Relaxed structures from a DFT study of interstitial H near the interface of Al2O3 on Ge(001)

They can include metastable forms and reference structures, such as a clean host or a free molecule. Learned potentials proposed many of the starting structures, and made any amorphous part.

A periodic cell (Al52Ge96H5O90, charge +1), relaxed in r2SCAN:
243
Lattice="11.3521 0 0 0 11.3521 0 0.9681 0.4424 29.8057" pbc="T T T"
O 8.553 8.751 0.094
Ge 5.044 10.591 0.45
Ge 2.078 1.97 0.507
Ge 4.413 4.232 0.493
Ge 7.505 1.434 0.711
Ge 10.603 4.884 0.732
Ge 1.083 6.545 0.817
Ge 7.477 7.458 0.853
Ge 9.906 9.726 0.886
Ge 3.362 0.331 1.896
Ge 5.99 2.939 1.93
Ge 0.307 3.035 1.907
Ge 3.091 5.744 1.954
Ge 5.848 8.811 1.996
Ge 8.862 5.855 2.108
Ge 0.261 8.477 2.079
Ge 8.787 0.064 2.208
Ge 1.773 10.125 3.224
Ge 4.48 7.255 3.335
Ge 10.303 1.556 3.389
Ge 7.354 4.412 3.378
Ge 4.647 1.598 3.508
Ge 1.771 4.304 3.457
Ge 10.202 7.234 3.625
Ge 7.351 10.001 3.558
Ge 0.377 0.134 4.779
Ge 8.817 2.971 4.783
Ge 5.944 5.853 4.784
Ge 3.097 8.68 4.765
Ge 5.993 0.13 4.916
Ge 3.169 2.946 4.905
Ge 0.328 5.742 4.866
Ge 8.783 8.64 4.982
Ge 1.711 7.235 6.236
Ge 4.534 10.044 6.244
Ge 1.748 1.514 6.288
Ge 7.432 1.56 6.275
Ge 4.567 4.423 6.255
Ge 10.233 4.351 6.253
Ge 7.355 7.191 6.308
Ge 10.266 10.101 6.251
Ge 8.85 0.142 7.692
Ge 0.294 2.941 7.673
Ge 5.984 2.983 7.661
Ge 3.138 5.824 7.668
Ge 8.814 5.763 7.669
Ge 0.284 8.633 7.66
Ge 5.944 8.642 7.681
Ge 3.154 11.442 7.689
Ge 4.578 1.532 9.089
Ge 10.251 1.546 9.12
Ge 1.718 4.378 9.089
Ge 7.411 4.36 9.092
Ge 4.545 7.227 9.096
Ge 10.218 7.196 9.091
Ge 1.715 10.033 9.067
Ge 7.395 10.054 9.089
Ge 3.119 2.917 10.504
Ge 8.8 2.937 10.518
Ge 5.997 5.808 10.46
Ge 11.648 5.789 10.527
Ge 3.1 8.621 10.488
Ge 8.787 8.601 10.511
Ge 0.34 11.466 10.48
Ge 6.012 11.494 10.531
Ge 4.587 4.37 11.821
Ge 10.253 10.058 11.836
Ge 10.22 4.337 11.925
Ge 4.507 10.062 11.856
Ge 1.712 1.49 11.982
Ge 7.436 1.542 12.006
Ge 1.701 7.242 11.955
Ge 7.358 7.181 11.961
Ge 3.176 5.747 13.23
Ge 5.957 3.027 13.33
Ge 5.866 8.649 13.278
Ge 11.621 8.724 13.337
Ge 8.934 11.417 13.341
Ge 11.561 2.856 13.379
Ge 8.799 5.72 13.356
Ge 3.164 11.415 13.399
Ge 1.768 4.29 14.592
Ge 7.338 10.066 14.597
Ge 4.676 1.478 14.741
Ge 4.501 7.158 14.72
Ge 10.195 7.262 14.672
Ge 7.48 4.228 14.867
Ge 1.682 10.072 14.896
Ge 10.277 1.419 14.992
Ge 11.772 5.856 15.836
Ge 6.529 0.534 15.966
Ge 3.018 2.731 16.032
Ge 6.27 6.008 15.976
Ge 8.549 8.53 15.994
Ge 8.322 2.289 16.187
Ge 2.813 8.298 16.151
Ge 0.615 0.315 16.555
O 7.45 7.205 16.685
O 1.525 7.005 16.842
H 11.049 5.156 17.001
O 1.724 1.824 17.06
O 3.577 9.161 17.439
O 9.095 9.464 17.351
H 6.091 11.579 17.386
O 6.185 3.352 17.507
O 3.379 3.591 17.563
O 5.598 5.948 17.67
O 8.692 2.388 17.959
O 11.627 10.982 18.104
Al 4.94 4.317 18.199
O 6.481 9.157 18.183
Al 6.534 7.344 18.506
Al 1.766 3.085 18.552
Al 0.979 6.713 18.606
Al 4.778 9.241 18.657
O 1.651 5.034 18.823
Al 6.986 2.49 18.852
Al 8.345 9.259 18.927
O 5.807 1.216 19.007
O 11.375 2.974 18.994
O 1.231 8.301 19.178
O 10.732 6.162 19.343
O 8.079 7.511 19.381
Al 11.657 9.745 19.395
Al 9.809 2.143 19.54
O 4.995 7.73 19.545
O 4.411 4.738 19.807
O 10.007 9.105 19.823
O 4.423 10.443 19.914
Al 11.121 4.505 20.034
O 6.832 3.782 20.11
O 8.099 1.691 20.159
O 2.502 2.946 20.19
Al 5.918 11.418 20.211
Al 2.686 4.816 20.315
Al 9.759 7.366 20.339
O 7.547 10.367 20.26
O 10.21 0.643 20.638
O 9.645 3.696 20.584
O 1.339 10.669 20.701
H 7.274 9.629 20.933
O 2.836 6.498 20.991
Al 4.332 7.428 21.145
Al 3.078 10.48 21.093
Al 5.618 4.481 21.201
O 1.002 4.846 21.288
Al 8.097 3.238 21.354
Al 8.446 0.433 21.459
Al 11.607 0.421 21.669
O 5.574 6.247 21.688
O 11.147 7.343 21.739
O 8.769 6.906 21.817
O 6.272 0.461 21.885
Al 2.68 2.391 21.893
Al 1.322 6.489 21.93
O 3.447 0.657 22.018
O 3.553 8.955 21.965
O 4.481 3.399 22.078
O 6.594 8.668 22.072
O 0.945 1.887 22.323
Al 7.065 6.988 22.297
O 7.194 4.362 22.434
O 8.602 1.888 22.498
O 8.483 10.498 22.797
Al 4.948 0.679 23.028
Al 10 7.119 23.081
O 11.294 10.894 23.18
Al 6.862 9.834 23.332
O 2.532 3.248 23.518
O 1.767 6.608 23.562
Al 3.895 9.108 23.734
Al 4.248 3.512 23.845
O 5.178 10.419 23.763
O 7.366 6.515 23.996
Al 0.856 2.704 24.068
Al 9.802 10.326 24.062
Al 8.807 1.933 24.209
Al 7.091 4.638 24.173
O 9.964 8.497 24.186
O 4.832 1.878 24.305
O 10.38 5.827 24.264
O 10.274 2.924 24.417
O 4.508 7.671 24.387
O 5.269 4.824 24.553
O 2.628 10.042 24.624
Al 1.076 10.936 24.576
O 7.346 2.822 24.666
Al 12.136 5.936 24.739
O 7.145 9.146 24.98
O 9.03 11.695 25.009
O 1.306 1.254 25.074
O 0.842 4.253 25.204
Al 9.941 4.422 25.414
Al 4.906 6.396 25.456
Al 7.657 7.467 25.453
O 11.198 10.106 25.577
O 8.16 4.778 25.726
Al 10.721 8.279 25.961
Al 5.176 1.521 26.057
O 12.04 7.019 26.134
O 6.578 0.419 26.214
O 3.734 0.597 26.438
Al 7.295 3.307 26.418
Al 6.452 10.023 26.419
Al 3.265 10.161 26.378
O 6.337 6.901 26.519
O 9.066 7.671 26.464
O 2.778 3.118 26.632
O 3.773 5.91 26.719
Al 8.405 0.417 26.761
Al 2.138 1.465 26.777
O 5.615 3.044 26.847
Al 0.925 3.858 26.978
O 2.783 8.521 26.963
O 4.888 9.632 27.015
O 8.465 2.213 27.067
O 10.456 4.069 27.073
O 1.706 10.981 27.225
Al 2.161 6.847 27.279
O 7.962 10.033 27.399
O 11.962 2.196 27.528
Al 11.274 10.619 27.452
O 10.01 0.451 27.569
Al 3.511 4.35 27.593
O 10.742 8.95 27.667
Al 10.156 2.318 27.817
O 1.804 5.101 27.871
Al 9.015 8.709 28.003
Al 6.401 6.839 28.323
Al 3.88 8.628 28.463
O 6.27 5.194 28.895
O 8.005 7.49 28.923
H 5.557 10.543 28.909
O 2.654 1.37 28.961
O 2.537 7.356 28.98
Al 2.145 11.057 29.002
O 5.241 7.795 29.106
H 10.988 5.072 29.162
O 11.779 10.838 29.317
O 3.977 3.78 29.363
O 9.682 2.605 29.508
O 3.296 9.935 29.481
O 7.343 0.761 29.686

A periodic cell (Al52Ge96H5O90, charge +1), relaxed in r2SCAN:
243
Lattice="11.3521 0 0 0 11.3521 0 0.9681 0.4424 29.8057" pbc="T T T"
O 8.546 8.766 0.09
Ge 5.041 10.587 0.446
Ge 2.083 1.964 0.509
Ge 4.419 4.234 0.485
Ge 7.508 1.426 0.709
Ge 10.604 4.883 0.73
Ge 1.086 6.541 0.815
Ge 7.481 7.465 0.849
Ge 9.906 9.729 0.883
Ge 3.365 0.329 1.9
Ge 5.995 2.94 1.924
Ge 0.308 3.033 1.905
Ge 3.093 5.741 1.953
Ge 5.845 8.809 1.994
Ge 8.863 5.86 2.105
Ge 0.26 8.476 2.075
Ge 8.788 0.063 2.213
Ge 1.77 10.127 3.225
Ge 4.478 7.256 3.335
Ge 10.301 1.559 3.391
Ge 7.353 4.417 3.375
Ge 4.649 1.603 3.506
Ge 1.77 4.304 3.457
Ge 10.202 7.237 3.624
Ge 7.347 10.002 3.559
Ge 0.374 0.136 4.781
Ge 8.813 2.976 4.784
Ge 5.941 5.856 4.784
Ge 3.093 8.682 4.765
Ge 5.99 0.133 4.918
Ge 3.167 2.947 4.905
Ge 0.326 5.744 4.867
Ge 8.78 8.642 4.982
Ge 1.706 7.239 6.238
Ge 4.527 10.05 6.246
Ge 1.744 1.518 6.29
Ge 7.427 1.566 6.277
Ge 4.562 4.428 6.255
Ge 10.228 4.357 6.256
Ge 7.351 7.195 6.311
Ge 10.261 10.105 6.253
Ge 8.844 0.148 7.694
Ge 0.288 2.945 7.674
Ge 5.977 2.99 7.664
Ge 3.133 5.829 7.669
Ge 8.808 5.768 7.675
Ge 0.278 8.638 7.664
Ge 5.939 8.648 7.683
Ge 3.146 11.447 7.695
Ge 4.57 1.539 9.091
Ge 10.243 1.554 9.124
Ge 1.71 4.385 9.09
Ge 7.401 4.368 9.098
Ge 4.537 7.234 9.099
Ge 10.21 7.204 9.097
Ge 1.704 10.04 9.075
Ge 7.388 10.062 9.091
Ge 3.108 2.924 10.506
Ge 8.788 2.942 10.523
Ge 5.988 5.82 10.468
Ge 11.641 5.795 10.531
Ge 3.094 8.63 10.493
Ge 8.777 8.611 10.516
Ge 6.005 11.503 10.533
Ge 11.675 11.472 10.49
Ge 4.577 4.376 11.824
Ge 10.204 4.347 11.926
Ge 4.502 10.072 11.86
Ge 10.23 10.07 11.853
Ge 1.699 1.498 11.985
Ge 7.425 1.546 12.016
Ge 7.346 7.199 11.971
Ge 1.694 7.252 11.958
Ge 3.172 5.759 13.235
Ge 5.946 3.035 13.335
Ge 5.861 8.674 13.296
Ge 11.61 8.733 13.338
Ge 11.537 2.859 13.376
Ge 8.788 5.737 13.359
Ge 3.157 11.424 13.399
Ge 8.904 11.419 13.371
Ge 1.74 4.305 14.574
Ge 4.497 7.175 14.726
Ge 10.175 7.285 14.678
Ge 7.31 10.082 14.661
Ge 4.664 1.489 14.75
Ge 7.468 4.244 14.867
Ge 1.674 10.081 14.891
Ge 10.252 1.433 15.005
Ge 11.745 5.863 15.826
Ge 6.503 0.57 16.025
Ge 2.981 2.743 16.002
Ge 6.274 6.032 15.986
Ge 8.548 8.546 16.04
Ge 8.302 2.318 16.21
Ge 2.796 8.304 16.15
Ge 0.603 0.318 16.546
O 7.487 7.182 16.726
O 1.498 7.015 16.829
O 1.71 1.831 17.047
H 11.029 5.155 16.99
O 9.106 9.473 17.387
H 6.05 0.312 17.456
O 6.168 3.355 17.548
O 3.342 3.618 17.527
O 3.537 9.131 17.469
O 5.588 5.968 17.673
O 8.674 2.434 17.969
O 6.442 9.159 18.133
O 11.658 10.976 18.096
Al 4.898 4.335 18.15
Al 1.75 3.086 18.534
Al 6.566 7.379 18.502
Al 0.964 6.737 18.59
Al 4.765 9.218 18.658
O 1.615 5.049 18.815
Al 6.959 2.524 18.919
O 11.361 3.008 18.967
Al 8.363 9.369 18.991
O 5.73 1.327 19.21
O 1.262 8.304 19.186
O 10.718 6.204 19.331
O 8.067 7.601 19.444
Al 11.689 9.751 19.393
Al 9.806 2.195 19.535
O 5.038 7.73 19.588
O 4.348 4.73 19.759
O 10.051 9.136 19.848
O 4.454 10.422 19.912
Al 11.122 4.546 20.007
O 7.646 10.569 20.1
O 8.118 1.789 20.174
O 2.478 2.953 20.186
O 6.842 3.853 20.175
Al 6.01 11.352 20.206
Al 2.63 4.821 20.303
Al 9.774 7.41 20.35
O 10.243 0.688 20.61
O 9.669 3.744 20.596
O 1.363 10.671 20.695
O 2.84 6.485 20.997
Al 5.502 4.462 21.11
Al 3.105 10.465 21.077
Al 4.335 7.4 21.161
O 0.987 4.867 21.282
H 7.042 8.742 21.291
Al 8.495 0.391 21.35
Al 8.134 3.289 21.384
Al 11.62 0.418 21.657
O 5.54 6.17 21.692
O 11.167 7.371 21.743
O 8.806 6.887 21.824
Al 2.684 2.368 21.879
Al 1.326 6.502 21.934
O 3.444 0.639 22.019
O 3.57 8.934 21.963
O 6.266 11.553 21.979
O 4.524 3.355 22.072
O 6.631 8.478 22.133
O 0.955 1.88 22.321
Al 7.144 6.59 22.332
O 8.547 1.857 22.479
O 7.39 4.554 22.487
O 8.531 10.445 22.72
Al 4.911 0.602 23.057
Al 10.031 7.11 23.088
Al 6.853 9.924 23.229
O 11.3 10.884 23.166
O 2.554 3.241 23.497
O 1.762 6.609 23.568
Al 3.858 9.053 23.749
Al 4.272 3.484 23.838
O 5.131 10.348 23.805
Al 9.796 10.299 24.021
Al 0.87 2.69 24.057
O 7.365 6.494 24.074
Al 8.806 1.908 24.182
Al 7.132 4.618 24.247
O 9.983 8.48 24.189
O 4.836 1.843 24.297
O 10.388 5.807 24.27
O 10.274 2.9 24.402
O 4.494 7.609 24.358
O 5.296 4.79 24.556
O 2.605 10.007 24.628
Al 1.069 10.92 24.57
O 7.349 2.808 24.66
Al 12.141 5.918 24.745
O 7.155 9.191 24.905
O 9.025 11.666 24.975
O 1.319 1.238 25.062
O 0.853 4.229 25.197
Al 9.955 4.391 25.419
Al 7.653 7.538 25.442
Al 4.931 6.373 25.455
O 11.205 10.091 25.579
O 8.182 4.728 25.779
Al 10.731 8.269 25.963
Al 5.175 1.505 26.054
O 12.047 6.999 26.141
O 6.584 0.421 26.192
O 3.737 0.577 26.425
Al 7.305 3.263 26.436
Al 6.445 10.026 26.366
Al 3.268 10.141 26.373
O 6.344 6.939 26.516
O 9.065 7.682 26.455
O 2.792 3.095 26.624
O 3.798 5.886 26.718
Al 8.419 11.74 26.736
Al 2.147 1.442 26.765
O 5.617 3.023 26.849
Al 0.944 3.831 26.975
O 2.801 8.496 26.957
O 4.897 9.624 27
O 8.478 2.175 27.067
O 10.478 4.036 27.073
O 1.719 10.961 27.226
Al 2.177 6.823 27.278
O 7.954 10.018 27.366
Al 11.288 10.597 27.447
O 11.979 2.167 27.524
O 10.02 0.423 27.552
Al 3.533 4.325 27.586
O 10.751 8.932 27.674
Al 10.17 2.286 27.813
O 1.823 5.077 27.863
Al 9.017 8.71 27.996
Al 6.409 6.846 28.317
Al 3.889 8.615 28.461
O 6.268 5.196 28.882
O 8.012 7.491 28.921
H 5.555 10.545 28.902
O 2.671 1.358 28.964
O 2.546 7.339 28.977
Al 2.153 11.049 29.003
O 5.25 7.794 29.114
H 10.995 5.069 29.157
O 11.785 10.835 29.315
O 3.989 3.767 29.362
O 9.693 2.579 29.502
O 3.3 9.92 29.477
O 7.343 0.755 29.689

A periodic cell (Al52Ge96H5O90, charge +1), relaxed in r2SCAN:
243
Lattice="11.3521 0 0 0 11.3521 0 0.9681 0.4424 29.8057" pbc="T T T"
O 8.533 8.737 0.073
Ge 5.025 10.569 0.422
Ge 2.061 1.953 0.518
Ge 4.399 4.228 0.485
Ge 7.478 1.421 0.683
Ge 10.598 4.878 0.738
Ge 1.079 6.539 0.819
Ge 7.467 7.441 0.835
Ge 9.883 9.706 0.875
Ge 3.359 0.317 1.889
Ge 5.981 2.934 1.918
Ge 0.303 3.033 1.92
Ge 3.084 5.74 1.96
Ge 5.839 8.8 1.98
Ge 8.855 5.854 2.108
Ge 0.245 8.472 2.076
Ge 8.778 0.067 2.185
Ge 1.762 10.124 3.221
Ge 4.474 7.257 3.336
Ge 10.288 1.555 3.389
Ge 7.344 4.409 3.372
Ge 4.64 1.595 3.5
Ge 1.766 4.306 3.467
Ge 7.343 10.004 3.542
Ge 10.194 7.233 3.627
Ge 0.369 0.138 4.778
Ge 8.806 2.977 4.785
Ge 5.941 5.856 4.783
Ge 3.09 8.686 4.765
Ge 5.988 0.133 4.91
Ge 3.169 2.946 4.908
Ge 0.323 5.747 4.873
Ge 8.778 8.651 4.978
Ge 1.706 7.245 6.241
Ge 4.526 10.055 6.246
Ge 1.74 1.522 6.29
Ge 7.423 1.566 6.276
Ge 4.567 4.429 6.258
Ge 10.223 4.362 6.257
Ge 7.351 7.201 6.307
Ge 10.262 10.109 6.256
Ge 8.847 0.158 7.693
Ge 0.287 2.954 7.673
Ge 5.984 2.994 7.671
Ge 3.138 5.836 7.667
Ge 8.813 5.784 7.678
Ge 0.286 8.648 7.671
Ge 5.942 8.656 7.682
Ge 3.148 11.457 7.697
Ge 4.569 1.55 9.1
Ge 10.247 1.563 9.125
Ge 1.711 4.397 9.085
Ge 7.417 4.374 9.102
Ge 4.542 7.242 9.098
Ge 10.215 7.222 9.108
Ge 1.714 10.051 9.087
Ge 7.392 10.074 9.089
Ge 6.015 0.163 10.536
Ge 3.098 2.938 10.507
Ge 8.813 2.959 10.537
Ge 5.996 5.825 10.46
Ge 11.656 5.814 10.533
Ge 3.112 8.642 10.503
Ge 8.79 8.646 10.526
Ge 11.68 11.486 10.495
Ge 4.569 4.395 11.814
Ge 10.258 4.348 11.943
Ge 4.528 10.079 11.877
Ge 10.232 10.113 11.881
Ge 1.692 1.517 11.995
Ge 7.443 1.555 12.015
Ge 7.354 7.213 11.952
Ge 1.705 7.27 11.968
Ge 3.186 5.781 13.249
Ge 5.94 3.04 13.299
Ge 8.826 5.774 13.318
Ge 5.893 8.676 13.314
Ge 11.628 8.767 13.345
Ge 11.559 2.862 13.444
Ge 3.148 11.432 13.387
Ge 8.956 11.506 13.42
Ge 1.819 4.299 14.62
Ge 7.385 10.078 14.64
Ge 4.66 1.49 14.717
Ge 4.484 7.215 14.75
Ge 10.207 7.291 14.673
Ge 7.456 4.315 14.771
Ge 1.651 10.15 14.911
Ge 10.127 1.632 15.137
Ge 11.777 5.859 15.804
Ge 6.457 0.5 15.98
Ge 6.259 6.047 15.975
Ge 3.118 2.788 16.093
Ge 8.596 8.539 16.057
Ge 2.776 8.352 16.152
Ge 7.941 2.472 16.372
Ge 0.573 0.451 16.531
O 7.472 7.212 16.705
O 1.502 7.037 16.815
H 11.05 5.183 16.983
O 1.777 1.891 17.078
O 6.372 3.149 17.382
H 5.936 11.525 17.369
O 3.516 9.103 17.521
O 9.133 9.41 17.472
O 3.566 3.541 17.651
O 5.738 5.84 17.706
O 8.692 2.311 18.072
O 11.679 11.031 18.072
O 6.432 9.125 18.164
Al 5.222 4.215 18.393
Al 0.945 6.726 18.547
Al 6.566 7.291 18.532
Al 1.84 3.104 18.565
Al 4.748 9.163 18.702
O 1.634 5.06 18.81
Al 8.116 9.381 18.908
Al 7.039 2.44 18.981
O 11.409 3.001 18.986
O 5.74 1.332 19.245
O 1.142 8.308 19.153
O 10.701 6.168 19.304
O 8.115 7.605 19.396
Al 11.782 9.848 19.352
Al 9.85 2.19 19.54
O 5.056 7.67 19.585
O 6.603 3.988 19.732
O 4.345 4.774 19.833
O 4.457 10.399 19.933
Al 11.207 4.537 20.008
O 10.073 9.207 20.015
O 7.665 10.665 20.029
O 2.489 2.997 20.223
Al 5.986 11.341 20.225
Al 2.681 4.913 20.321
Al 9.72 7.308 20.329
O 8.082 1.902 20.364
O 10.225 0.657 20.578
O 9.764 3.727 20.671
O 1.373 10.716 20.689
H 9.855 9.612 20.872
O 2.901 6.587 21.039
Al 5.606 4.423 21.142
Al 3.113 10.489 21.115
O 1.039 4.944 21.279
Al 4.479 7.476 21.262
Al 8.432 0.366 21.403
Al 8.403 3.144 21.617
Al 11.608 0.466 21.665
O 5.599 6.12 21.724
O 11.106 7.337 21.696
O 8.734 6.916 21.813
Al 2.74 2.395 21.879
Al 1.354 6.594 21.911
O 3.484 0.658 22.02
O 3.512 8.983 22
O 6.334 11.581 21.988
O 4.575 3.279 22.074
O 6.274 8.512 22.106
O 0.975 1.903 22.325
O 7.254 4.236 22.345
Al 7.032 6.952 22.307
O 8.802 1.699 22.597
O 8.541 10.311 22.643
Al 4.952 0.624 23.068
Al 10 7.065 23.066
Al 6.791 9.83 23.141
O 11.288 10.872 23.143
O 2.581 3.256 23.499
O 1.687 6.713 23.567
Al 4.299 3.457 23.832
Al 3.868 9.069 23.761
O 5.137 10.377 23.823
O 7.398 6.436 23.968
Al 9.785 10.241 23.995
Al 0.905 2.696 24.065
Al 7.109 4.58 24.118
O 10.376 5.764 24.233
O 9.993 8.436 24.164
O 4.836 1.827 24.333
Al 8.861 1.842 24.317
O 10.299 2.889 24.445
O 4.449 7.591 24.369
O 5.305 4.774 24.534
O 7.364 2.769 24.583
O 2.603 10.015 24.637
Al 1.061 10.908 24.564
Al 12.13 5.917 24.723
O 7.15 9.111 24.847
O 9.01 11.553 24.984
O 1.327 1.228 25.052
O 0.885 4.236 25.186
Al 9.931 4.394 25.411
Al 4.901 6.345 25.447
Al 7.65 7.454 25.395
O 11.202 10.061 25.562
O 8.154 4.715 25.691
Al 10.723 8.243 25.943
Al 5.176 1.461 26.079
O 12.022 6.971 26.137
O 6.581 11.719 26.191
Al 7.302 3.243 26.35
Al 6.432 9.961 26.297
O 9.058 7.626 26.419
Al 3.246 10.133 26.375
O 3.726 0.565 26.468
O 6.339 6.882 26.479
O 2.774 3.09 26.659
O 3.767 5.874 26.717
Al 8.396 11.665 26.741
Al 2.131 1.434 26.774
O 5.659 2.972 26.84
O 8.526 2.139 26.888
O 4.881 9.58 26.945
Al 0.917 3.834 26.966
O 2.755 8.496 26.965
O 10.457 4.054 27.059
O 1.689 10.959 27.219
Al 2.143 6.823 27.278
O 7.928 9.946 27.333
Al 11.266 10.566 27.444
O 11.939 2.159 27.486
Al 3.471 4.342 27.62
O 9.986 11.736 27.573
O 10.726 8.899 27.651
Al 10.146 2.269 27.768
O 1.78 5.08 27.873
Al 8.998 8.653 27.965
Al 6.399 6.816 28.29
Al 3.879 8.598 28.443
O 6.234 5.177 28.87
O 8.008 7.443 28.905
H 5.552 10.521 28.877
O 2.61 1.355 28.978
O 2.553 7.316 28.978
Al 2.134 11.033 28.996
O 5.255 7.788 29.075
H 10.981 5.051 29.172
O 11.77 10.79 29.303
O 9.602 2.595 29.424
O 3.958 3.764 29.368
O 3.3 9.916 29.448
O 7.324 0.742 29.657
